DFT results

## PdLa4Ge3 (No. 25)
r²SCAN results
magnetisation μ0M: 0.043 T
Fermi-level spin polarization: 7 %

## VTiRbBr6 (No. 15)
r²SCAN+U+rVV10 results
magnetisation μ0M: 0.16 T

## PtNi5Co6 (No. 71)
r²SCAN results
magnetisation μ0M: 1.34 T
Fermi-level spin polarization: -56 %

## Y5La4 (No. 139)
r²SCAN results
magnetisation μ0M: 0.028 T
Fermi-level spin polarization: 19 %

## Zn2AuGd (No. 63)
r²SCAN results
magnetisation μ0M: 1.17 T
Fermi-level spin polarization: 6 %

## Ca4Ni (Ibam)
r²SCAN results
magnetisation μ0M: 0.004 T
Fermi-level spin polarization: 12 %

## EuSiN2 (No. 122)
r²SCAN results
magnetisation μ0M: 1.58 T

## FrMn(HSO4)(SO4)·2H2O (No. 1)
r²SCAN+U results
magnetisation μ0M: 0.24 T

## Ni9La2Ca (No. 166)
r²SCAN results
magnetisation μ0M: 0.12 T
Fermi-level spin polarization: -50 %

## NiCo3 (No. 11)
r²SCAN results
magnetisation μ0M: 1.66 T
Fermi-level spin polarization: -57 %

## Fe2Pd8As (C2/m)
r²SCAN results
magnetisation μ0M: 0.60 T
Fermi-level spin polarization: -38 %

## PdFe4Zr (No. 216)
r²SCAN results
magnetisation μ0M: 1.35 T
Fermi-level spin polarization: -73 %

## Ni2FeGe (F-43m)
r²SCAN results
magnetisation μ0M: 0.81 T
Fermi-level spin polarization: -6 %

## GaSc8C4 (No. 87)
r²SCAN results
magnetisation μ0M: 0.095 T
Fermi-level spin polarization: 58 %

## Au2NiSr6 (No. 148)
r²SCAN results
magnetisation μ0M: 0.003 T
Fermi-level spin polarization: 7 %

## LaCu (Cmcm)
r²SCAN results
magnetisation μ0M: 0.038 T
Fermi-level spin polarization: 3 %

## Pu3As2O2 (No. 12)
r²SCAN results
magnetisation μ0M: 1.15 T
Fermi-level spin polarization: 100 %

## ZrCo4Cu (F-43m)
r²SCAN results
magnetisation μ0M: 0.86 T
Fermi-level spin polarization: -58 %

## CaCuSi4O10 (P4/ncc)
r²SCAN results
magnetisation μ0M: 0.058 T

## PaCe2Sr3N6 (No. 12)
r²SCAN results
magnetisation μ0M: 0.056 T
Fermi-level spin polarization: 99 %

## GaNi15Mn4 (No. 123)
r²SCAN results
magnetisation μ0M: 1.21 T
Fermi-level spin polarization: -35 %

## MnMgI4 (No. 166)
r²SCAN+U+rVV10 results
magnetisation μ0M: 0.28 T

## PtCuBa2O6 (No. 164)
r²SCAN+U results
magnetisation μ0M: 0.12 T
Fermi-level spin polarization: 40 %

## Ti4BiS8 (No. 216)
r²SCAN results
magnetisation μ0M: 0.12 T
Fermi-level spin polarization: 100 %